Simulation summary

Within r2SCAN, an O atom (bonded to 1 In and 2 Ga; 3.91 Å from the defect) at interstitial H (charge +1; as a hydroxyl; nearest metals Ga at 2.5 Å, Ga at 2.6 Å, Ga at 2.8 Å, Ga at 2.9 Å and In at 3.1 Å) in a-InGaO (In:Ga = 1:2) (remark: not checked against measurements; a learned potential made the glass; includes a lasting rearrangement of the glass; without the cell's charged background, about 0.2 eV higher per unit of positive charge; with the core hole its sign may differ) is found to have an O 1s BE shift (initial state only) vs. mean O BE of the defect-free film of 0.24 eV and an initial-state oxygen 1s core-electron binding energy minus that of the same atom without the defect of 0.02 eV.
Within r2SCAN, a vacancy on the Ge sublattice complexed with P replacing Ge in zincblende Si$_{0.5}$Ge$_{0.5}$ (ordered-alloy cell, N↑ − N↓ equivalent to 1 μB with defect charge 0 and 0 μB with defect charge -1) (remark: the same atoms are lower as another defect; it has rearranged away from the named sites; a lower electronic state was found; such energies were too low in their lab check) is found to have a vertical transition energy for radiative electron capture, initial charge state 0 of 0.27 eV and a vertical optical ionization energy, hole to the valence band, initial charge state 0 of 0.50 eV.
gaseous GeCp2 (name: bis(cyclopentadienyl)germanium) was studied in binary-encounter-Bethe (BEB) theory on G0W0 levels//ωB97X-D3(BJ) (remark: not checked against measurements), where its total electron impact ionisation cross-section at 8 eV equals 0.00516 Å², its total electron impact ionisation cross-section at 10 eV equals 1.22 Å², its total electron impact ionisation cross-section at 12 eV equals 3.18 Å², its total electron impact ionisation cross-section at 15 eV equals 6.69 Å², its total electron impact ionisation cross-section at 20 eV equals 12.9 Å² and its total electron impact ionisation cross-section at 30 eV equals 21.7 Å².
Within r²SCAN+rVV10, an Ir atom (bonded to 9 C) of intact adsorbed (1,5-cyclooctadiene)(ethylcyclopentadienyl)iridium on p(2×2)-O/Ir(111) (0.25 ML, fcc hollow) (areal coverage of 0.98 per square nanometer) is found to have a shortest Ir–C bond of 2.11 angstrom, a max. Ir-C bond distance of 2.37 angstrom and a height above the topmost non-hydrogen atom of the adsorbate-free surface of 2.9 angstrom.
Within r²SCAN+rVV10, the etch step (*Si)2(*SiI)SiI + HF(g) → (*Si)2SiIF + *SiHI (HF breaking the Si-Si dimer bond) on Si(100)-(2×1), with one I on each dimer atom (1.18 nm² cell) (remark: includes the strain of a crowded layer) is found to have a change in the slab's outward dipole per simulation cell on going from the unreacted surface to the saddle point of -0.03 e Å, a Hirshfeld partial charge on the reacting fluorine in the transition state of -0.14 e, a Hirshfeld partial charge on the reacting hydrogen in the transition state of 0.02 e and an outward supercell dipole with surface-bound products minus that of the starting surface of -0.01 e Å.
cubic zinc-blende Al$_{0.75}$Sc$_{0.25}$N with 2.08% of the cations substituted by Mg and 2.08% by Hf (fully relaxed Al$_{34}$Sc$_{12}$HfMgN$_{48}$ supercell, one special quasi-random structure) was studied in HSE06 on r²SCAN+rVV10 geometries (remark: this method missed its lab check), where its theoretical E$_{gap}$ (counting any defect levels) equals 3.76 eV.
Within transition-state theory on HSE06-D3(BJ)//r²SCAN+rVV10, the etch step (*O)3Si(OH) + HF(g) + NH3(g) → (*O)2SiF(OH) + *OH + NH3(g) (HF breaking the Si-O back bond, with NH3 as the proton's relay) on amorphous SiO2 with 1.4 free OH per nm² (at the Si that starts bonded to O at 1.62, O at 1.64, O at 1.64 and O at 1.66 Å, whose 1.66 Å bond breaks, 1.45 nm² cell) (remark: r2SCAN+rVV10 missed its lab check on barriers; a higher saddle may lie on the way; one patch of a glass that a learned potential made; one site of one small amorphous model; the barrier may be largely the molecule's release from another site; the saddle may be that of another motion; the surface is metastable, as it has a lower form) is found to have a log10 of the forward rate constant (s⁻¹) at 25 °C, starting from the adsorbed reactant of -7.0, a log10 of the forward rate constant (s⁻¹) at 250 °C, starting from the adsorbed reactant of 1.7 and a log10 of the forward rate constant (s⁻¹) at 600 °C, starting from the adsorbed reactant of 6.3.
Within PW6B95-D3(BJ)//ωB97X-D3(BJ), the gas-phase protolysis Ti(CH3)2Cp2 + HI → Ti(CH3)2CpI + CpH (remark: the same calculation in ωB97M-V missed its lab check on activation energies) is found to have a ΔH$_{TS}$ (298 K, singlet, step 2 of 2, vs. separated reactants) of 106.2 kJ/mol.
N replacing O complexed with Al replacing Hf in ferroelectric orthorhombic HfO$_{2}$ (charge +3, spin 1/2, on the O site with 3 Hf at a mean 2.10 Å, about C1 symmetry, nucleus: O with 1 Al at 1.89 Å and 3 Hf at 2.15 to 2.26 Å, 2.59 Å from the atom with the most spin) was studied in r²SCAN on HSE06 geometries (remark: the electron may be partly the host's own), where its nuclear quadrupole coupling constant of ¹⁷O equals -1.95 MHz and its Voronoi atomic spin population ρ equals 0.012 electrons.
a bilayer of PtSSe (Se-Pt-S from the bottom) on PtSSe (S-Pt-Se from the bottom) in AbC AcB stacking (stacking listed bottom to top, anions in uppercase) was studied in optB86b-vdW (remark: not checked against measurements), where its change in electrostatic potential from the bottom vacuum to the top vacuum equals 82.7 mV, its interlayer shear mode (SM) frequency for rigid layers equals 18.1 cm-1, its ω$_{LBM}$ (rigid layers) equals 26.8 cm-1 and its V$_{top}$ − V$_{bottom}$ (mean electrostatic potential at each layer's atoms) equals 73.1 mV.
HCHO(ads) on Ru(0001) at a preadsorbed hfac coverage of 1.3 nm⁻² (1.59 nm² cell, hfac: hexafluoroacetylacetonate) was studied in optB88-vdW//rev-vdW-DF2 (remark: the same calculation in rev-vdW-DF2 missed its lab check on clean surfaces), where its adsorption energy E$_{ads}$ (negative = bound) equals -1.43 eV.
amorphous Ta$_{4}$N$_{5}$ with one added In atom (geometry-optimized from the largest cavities, site average) was studied in RPBE on r²SCAN geometries (remark: the same calculation in r2SCAN missed its lab check; a learned potential made the glass; other atoms move most in some hops; single hops understate the barrier to diffusion), where its energy barrier of the most facile single hop equals 1.55 eV.
a Si dangling bond (backed by three O) near the interface of SiO2 on Si(001) under 1.5% biaxial compression (3.6 Å into the amorphous SiO2 from interface 2, total charge 0, reaction: Si• + H2 → Si-H + H) was studied in RPBE (remark: one path at one site in one model; the same calculation in HSE06 missed its lab check), where its ΔE‡ (forward) equals 0.55 eV, its reverse barrier equals 0.00 eV and its ΔE = E$_{final}$ − E$_{initial}$ equals 0.55 eV.
La replacing Zr complexed with C replacing O in m-ZrO$_{2}$ (charge state 0, 4-fold coordinated O site, C1 symmetry) was studied in RPBE at r²SCAN's lattice, where its bond length r(C–O) in the defect centre equals 1.400 angstrom.
Sc replacing Al in luzonite Ga$_{0.75}$Al$_{0.25}$As (alloy with ordered site occupancies) was studied in DD-RSH-CAM, where its shortest Sc–As separation, defect charge 0 equals 2.60 angstrom and its displacement of Sc from the lattice site in charge state 0 equals 0.02 angstrom.
Within HSE06 ΔSCF on r²SCAN+rVV10 geometries, a C atom (in C6H18N3Ta; bonded to 3 H and N; one of 6 alike) of the adsorbed product of the step O-H* + O-Ta(NMe2)4* → (O)2Ta(NMe2)3* + HNMe2 (earlier: Ta(NMe2)5 binds at O-H and loses NMe2 as HNMe2) on hydroxylated hexagonal La$_{2}$O$_{3}$(0001) (10.0 OH/nm²) (areal coverage of 0.83 per square nanometer) (remark: its lab check passed, but had no case like this; one of several forms of this termination; the surface is metastable, as it has a lower form; the product may have lower forms; a little less sure, as it converged slowly) is found to have a C 1s binding energy (referenced to the vacuum level of the adsorbate-free surface, calibrated to one measured line) of 289.10 eV.
Within HSE06, a V_O–F complex near the Al$_{2}$SiO$_{5}$/GaN(0001) interface (amorphous Al$_{2}$SiO$_{5}$ on GaN(0001) (Ga face), interface no. 1, 0.8 Å from the interface into the Al$_{2}$SiO$_{5}$) (remark: one site in one model; a lower structure may be missing; not checked against measurements) is found to have a binding energy with respect to free atomic fluorine (positive if favorable) for a Fermi level at the GaN valence band edge of 3.64 eV and a BE w.r.t. free F atom (positive = bound, midgap E$_{F}$ in GaN) of 5.25 eV.
Pt replacing Ga in GaAs (charge -2, spin 1/2, about Cs symmetry, nucleus: As with 4 Ga at 2.45 to 2.47 Å, 6.1 Å from the atom with the most spin, mean of 2 alike) was studied in r²SCAN on HSE06 geometries, where its ⁷⁵As nuclear quadrupole coupling constant equals -13.0 MHz and its Voronoi atomic spin population ρ equals 0.024 electrons.
Within RPBE+D4, Ru diffusion in bulk Cu (remark: the same calculation in r2SCAN missed its lab check) is found to have a migration energy of the Ru–vacancy pair on Cu sites of 1.23 eV.
the previously bare (111) facet of bixbyite-phase Y$_{2}$O$_{3}$ on which O atoms at an areal density of 4.6 nm⁻² have each been replaced with 2 Br (simulation cell with a 1.94 nm² cross-section parallel to the surface) was studied in HSE06//r²SCAN+rVV10 (remark: a rebuilt layer, which a real surface needn't reach), where its ΔV$_{vac}$ relative to the unmodified surface, referenced to the bulk-like potential in the slab interior equals 1.51 eV.
Al migration by the vacancy mechanism in IrSi in Pnma (on Si's site, paired with a vacancy of Si, axes b < a < c, rich limits set by the pure elements or spontaneous vacancies, ignoring other compounds) was studied in RPBE on r²SCAN geometries (remark: the same calculation in r2SCAN missed its lab check; diffusion in real samples may be far faster), where its Q with thermal equilibrium vacancies (Ir-rich limit) equals 2.86 eV and its Q with thermal equilibrium vacancies (Si-rich limit) equals 4.19 eV.
Within PBEsol on rescaled r²SCAN geometries, (111) cleavage through a layer of interstitial O in cubic Rh in Fm$\bar{3}$m (oxygen sheet concentration 4.0/nm², equivalent to 1 in every 4 primitive planar cells, neutral supercell, split at an interlayer distance of 2.19 Å) (remark: not checked against measurements; may be of another magnetic state) is found to have a relaxed ΔW$_{sep}$ per O atom (bulk-to-surface E$_{seg}$, negative if embrittling) of -3.51 eV, a relaxed (W$_{sep}$ − W$_{sep}$,pure)/W$_{sep}$,pure of -46.3 % and an energy per unit cross-sectional area to cleave into two relaxed surfaces of 2.63 J/m^2.
Within r2SCAN, N replacing O in rhombohedral perovskite LaAlO$_{3}$ (N↑ − N↓ equivalent to 1 μB at q = +4 and 0 μB at q = +3) (remark: it has rearranged away from the named sites; one charge would lose its carrier to a band; from an extrapolated curve; such barriers missed their lab check, and real ones can be far lower) is found to have a Marcus barrier for conduction-band electron capture by the +4 charge state of 2.35 eV, a classical hole trapping barrier from configuration-coordinate potential energy curves, defect charge +3 before capture of 0.43 eV and a Marcus barrier height for hole trapping at the defect with charge +3 of 0.44 eV.
the reaction Hf(MeCp)2(NH2)* → Hf(MeCp)2(NH)* + H* on Hf/N-terminated HfN(100) was studied in harmonic transition-state theory on RPBE//rev-vdW-DF2 (remark: an adsorbate's ring lies on the surface, and has nearly left its metal), where its log10 k$_{b}$ (s⁻¹ per site, unit coverages) at 300 °C equals -5.2.